DFT results

trichromium silicide (Cr₃Si) [Pm3̄n, cubic], randomly distributed Cr_Si substitutional defects, 25% of Si sites, equivalent to 6.2 per 100 total lattice sites
functional: PBEsol
density: 7.08 g/cm³
volume change from the perfect crystal with as many sites (uncertain by 0.5 points or more): 0.6 %

Si(001)-(2×1):H surface with SB steps of the rebonded type, bare only at the reaction site, reaction NH3(g) → NH2* + H* (dissociative adsorption) at the two atoms of the upper terrace's last dimer (bare Si and bare Si), A = 4.73 nm² per surface cell
functional: r2SCAN+rVV10
length of the new N-Si bond in the product: 1.73 Å
length of the new H-Si bond in the product: 1.50 Å

a-InGaZnO₄ model prepared by cooling at 3 K/ps, Ga atom (neighbours O at 1.83, 1.86 and 1.86 Å; nearest metal Zn at 2.88 Å; 1.87 Å from the defect) with the most spin in its sphere at an O vacancy (charge +1; the missing O was bonded to 1 In, 1 Ga and 2 Zn; nearest metals Ga at 1.9 Å, Zn at 2.0 Å, Zn at 2.3 Å, In at 2.5 Å and Zn at 3.0 Å)
functional: r²SCAN
remark: a learned potential made the glass; this form is never the stable one in HSE06
net s spin on the atom (in its PAW sphere): 0.070 electrons
net p spin on the atom (in its PAW sphere): 0.083 electrons
net d spin on the atom (in its PAW sphere): 0.013 electrons

Al(N(CH₃)₃)* → Al* + N(CH₃)₃* on Al-terminated RuAl(100)
functional: harmonic transition-state theory on r2SCAN+rVV10//rev-vdW-DF2
remark: the same calculation in rev-vdW-DF2 missed its lab check on barriers; only an estimate, as no saddle converged
log10 of the forward rate constant in s⁻¹ (200 °C): 10.6
log10 of the forward rate constant in s⁻¹ (300 °C): 11.0
log10 of the forward rate constant in s⁻¹ (400 °C): 11.3

HfCl₄ on hydroxylated w-ZnO(0001) with 5.6 bridge-bonded OH per nm², adsorbed without dissociation, 0.92/nm²
functional: HSE06-D3//r2SCAN+rVV10
remark: not checked against measurements; the slab has an unscreened polarization field; a bond of the surface opens
adsorption energy (negative if bound): -4.12 eV

decomposition of surface-bound SiCl₃N(CH₃)₂ to surface-bound N(CH₃)₂ and SiCl₃ on silicon-terminated NiSi₂(111)
functional: harmonic transition-state theory on RPBE//rev-vdW-DF2
remark: only an estimate, as no saddle converged; further bonds break past the saddle; the reactant is unbound in this method, so this means little
log10 of the forward rate constant in s⁻¹ (200 °C): -2.3
log10 of the forward rate constant in s⁻¹ (300 °C): 0.0
log10 of the forward rate constant in s⁻¹ (400 °C): 1.6

amorphous SiO₂ with 4.1 OH/nm², reaction C4H10O3P* + H2O → BuPO3H2 + OH* at a full inhibitor layer of butylphosphonic acid (bound by BuPO3H2 + OH* → PC4H10O3* + H2O; 3.4 per nm²), surface cell area 1.45 nm², p = 10 Pa
functional: transition-state theory on HSE06-D3(BJ)//r2SCAN+rVV10
remark: r2SCAN+rVV10 missed its lab check on layers' densities and losses; one patch of a glass that a learned potential made; the slab has a lower form
Arrhenius activation energy of desorption of the gaseous product (250 °C): 1.10 eV
log10 of the rate constant of desorption of the gaseous product in s⁻¹ (250 °C): 9.1

bare C54-TiSi2(001), Si atom (in SiH2; bonded to 2 H, and to 2 Si and Ti of the surface) of reacted SiH2Cl2 (split into SiH2 (on Si and Ti) and 2 × Cl (on Ti)), coverage 0.64 per nm²
functional: PBEsol ΔSCF on r2SCAN+rVV10 geometries
remark: its lab check passed, but had no case like this; the thin slab distorts; the surface is metastable, as it has a lower form; other products may be lower
core-level Si 2p3/2 binding energy (from the Fermi level, calibrated to one measured line): 99.51 eV
core-level Si 2p3/2 binding-energy shift (relative to the substrate's own line): 0.35 eV

dissociation of adsorbed CH₃C(CH)(CH₃)NH₂ into adsorbed CH₃C(C)(CH₃)NH₂ and H on Ir(111)
functional: r2SCAN+rVV10//rev-vdW-DF2
remark: not checked against measurements
reaction energy (each species adsorbed separately): -0.24 eV

additional copper atom in the amorphous GeO₂ matrix, charge state +2, EF at midgap, averaged over the lowest-energy site of each cell
functional: DD-PBE0 on r2SCAN geometries
remark: not checked against measurements; a learned potential made the glass
solution energy (against a free Cu atom): -3.32 eV

β-Si₃N₄(0001) with 6.0 NH₂/nm² and 6.0 NH/nm², band of the C-H stretch of CH bonded to two C and Hf (8 modes per cell) at the reacting site after the step N-H* + Hf(MeCp)2Me(OMe) → N-Hf(MeCp)2(OMe)* + CH4, in-plane cell area of 1.5 nm²
functional: rev-vdW-DF2
remark: such values missed their lab check in r2SCAN+rVV10; the product may have lower forms
harmonic wavenumber (intensity-weighted mean): 3143 cm-1

hydroxylated (1̄11) surface of monoclinic ZrO₂ with 4.5 bridging OH groups per nm², band of the antisymmetric Mo-O stretch of O bonded to Mo and Zr (2 modes per cell) at the reacting site after the step O-H* + MoO2Cl2 → O-MoO2Cl* + HCl, in-plane cell area of 1.3 nm²
functional: PBEsol
remark: such values missed their lab check in r2SCAN+rVV10; the product may have lower forms
harmonic wavenumber (intensity-weighted mean): 807 cm-1

hydroxylated α-Al₂O₃(0001) (15.3 bridging OH/nm²), band of the O-H stretch of weakly hydrogen-bonded OH bonded to two Al (mixed with the O-H stretch of hydrogen-bonded OH bonded to two Al; one mode per cell) at the reacting site before the step O-H* + O-MoF5* → (O)2MoF4* + HF (earlier: MoF6 binds at O-H and loses F as HF), in-plane cell area of 1.4 nm²
functional: r2SCAN+rVV10
remark: not checked against measurements
infrared intensity (per cell, field normal to the surface): 42 km/mol

near-interfacial H_i defect in an a-HfO₂/a-Al₂O₃ stack, depth of 1.9 Å in amorphous Al₂O₃ from interface 2, 1 O neighbor(s) in charge state +1, 2 Hf neighbor(s) in charge state -1
functional: HSE06
remark: one site in one model; a metastable level; the H stays a proton, with its electrons on the stack's own atoms; this method missed its lab check; includes rebonding
vertical level above valence band of amorphous HfO2 (charge 0 to +1): 3.10 eV
relaxation energy after the vertical transition (charge 0 to +1): 1.36 eV
mass-weighted displacement ΔQ between the charge states (+1/0): 7.5 amu^½ Å

amorphous In-Ga-Zn oxide (In:Ga:Zn = 1:1:2), O atom (bonded to 1 Ga and 3 Zn at 1.84 to 2.15 Å), defect-free, quenched sample 3
functional: r²SCAN
remark: such values missed their lab check; a learned potential made the glass
quadrupole coupling C_Q of ¹⁷O: -4.27 MHz
field-gradient asymmetry η: 0.54

amorphous TiO2 with 4.1 OH per nm², reaction O-H* + MoCl5 → O-MoCl4* + HCl at a full inhibitor layer of acetylacetone (enol) (bound by Hacac + OH* → C5H7O2* + H2O; 2.0 per nm²), 1.46 nm² cell, gas at 10 Pa
functional: transition-state theory on HSE06-D3(BJ)//r2SCAN+rVV10
remark: not checked against measurements; one patch of a glass that a learned potential made; with estimated vibrations
Arrhenius activation energy of the reaction from the adsorbed state (400 °C): 0.28 eV
log10 of the rate constant of the reaction from the adsorbed state in s⁻¹ (400 °C): 9.8
log10 of the reverse rate constant in s⁻¹ (400 °C): 6.6
log10 of the reaction probability per collision (400 °C): -0.1